Calculated properties

crystal; symmetry; system; method; remark; result
an O vacancy near the interface of GeO2 on Ge(001); -; 0.6 Å into the amorphous GeO2 from interface 1, total charge 0, reaction: among the atoms of Ge-Ge + NH3, a step that breaks N-H and forms Ge-H; HISS + transition-state theory with a kT/h prefactor; "one path at one site in one model; a more direct path may be much lower; an end point may not be fully relaxed; not checked against measurements"; "log10 of the zero-point-corrected reverse rate per second (at 125 °C) 7.9; log10 of the zero-point-corrected reverse rate per second (at 400 °C) 10.2"
clean (110)-oriented RuAl surface; -; "C atom (in C8H12Pt; bonded to H and 2 C, and to Ru of the surface; C-C 1.46 to 1.47 Å, C-surface Ru 2.16 Å) of reacted Pt(MeCp)Me3 (split into C8H12Pt (on Al and Ru), CH3 (on Al and Ru) and H (on Ru)), adsorbate coverage of 1.00 per nm²"; RPBE ΔSCF on r2SCAN+rVV10 geometries; "not checked against measurements; other products may be lower"; core-level C 1s binding-energy shift (relative to C bonded to H, 2 C and Pt in gaseous Pt(MeCp)Me3, C-C 1.43 Å, C-Pt 2.33 Å, after adding the adsorbate-free surface's work function) -0.92 eV
fluorine interstitial defect in a-In-Zn-O, In/Zn = 1/1; -; -; DD-PBE0; "a learned potential made the glass; not checked against measurements; a lower hop is often missed; one hop doesn't show how mobile it is"; standard deviation over sites of the lowest single-hop barrier (charge -1, F moves to another place) 0.43 eV
hydroxylated α-Al2O3(1-102), with 4.1 terminal OH and 4.1 bridging OH per nm²; -; band of the O-H stretch of OH bonded to three Al (one mode per cell) at the reacting site after the step O-H* + HfCl4 → O-HfCl3* + HCl, 1.2 nm² cell; rev-vdW-DF2; "not checked against measurements; the product may have lower forms"; infrared intensity (per cell, field normal to the surface) 10 km/mol
amorphous indium gallium zinc oxide with an atomic ratio of In:Ga:Zn = 5:1:6; -; "O atom (bonded to 2 In and 2 Zn; 2.85 Å from the defect) at interstitial H (charge +1; as a hydroxyl; nearest metals Zn at 2.4 Å, Zn at 2.4 Å, In at 2.6 Å, Ga at 2.7 Å and In at 2.9 Å)"; HSE06 on r2SCAN geometries; "such values missed their lab check; a learned potential made the glass"; quadrupole coupling C_Q of ¹⁷O 2.41 MHz
RhSi; Pnma; interstitial He, under 1 bar of He, if no compound forms; RPBE on rescaled r2SCAN geometries; not checked against measurements; "log10 of the solubility in He atoms per host atom (100 °C) -58.5; log10 of the solubility in He atoms per host atom (400 °C) -35.5; log10 of the solubility in He atoms per host atom (800 °C) -24.8"
the aqueous cleavage of the Si-Ge bond of Si(GeH3)(OH)2-GeH3 (a cluster model of SiGe) by OH⁻; -; no further explicit waters, etchant at 1 mol/L, associative path; PBE0-D3(BJ)/SMD//B3LYP-D4; "this method missed its lab check; the change with temperature is unreliable; with so few waters the barrier may be far off; ωB97M-V's barriers for Ge and SiGe are far above those from measured etch rates"; log10 of the Eyring rate per bond in s⁻¹ (80 °C, 1 mol/L of etchant) 3.7
Bi at the Σ13 (510)[001] symmetric tilt grain boundary in bcc Mo; -; substituting for Mo 1.3 Å from the boundary plane, one solute atom per 0.76 nm²; r²SCAN; this method missed its lab check; segregation energy from a substitutional site in bulk Mo (negative if bound) -0.91 eV